First-principles data

| Formula | Symmetry | Case | Method | Remark | Formation energy [eV] |
|---|---|---|---|---|---|
| ordered W0.25Mo0.75S0.75Se1.25 | No. 8 | neutral vacancy on the molybdenum sublattice (V_Mo) (next to 4 S and 2 Se), vs. pure elements, 24 atoms/cell | r2SCAN+D3(BJ) | - | 5.89 |
| Rb2KTeH | P4/mmm | neutral H vacancy, 40-atom cell, from the pure elements | LDA | doubtful: it includes the strain energy of another functional's geometry | 1.27 |